Simulation summary

Calculations on a freestanding (111)-oriented HfO2 thin film 3 cation layers thick, cut from the ferroelectric orthorhombic Pca2_1 phase (spontaneous polarization along c, positive termination takes up 1 OH⁻ and negative termination 1 H⁺, both per 45 Å²) with r²SCAN+rVV10 (remark: not checked against measurements) yield a polar displacement in the film's middle as a share of the bulk's (along the bulk's direction) of 107 %, a polar displacement of the cations relative to the anions in the film's middle (in-plane magnitude) of 0.241 Å and a polar displacement of the cations relative to the anions in the film's middle (toward the positive face) of 0.192 Å.
With r²SCAN+rVV10, we obtain for the reaction SiCl2(g) + H* → SiHCl2* (insertion in a surface bond) at a surface Si atom at a step's edge on bilayer-stepped 4H-SiC(000-1):H surface (lateral cell area of 2.62 nm²) (remark: not checked against measurements) an adsorption energy before reaction (negative if bound) of -0.76 eV and a reaction energy (from the separated reactants to the product) of -1.71 eV.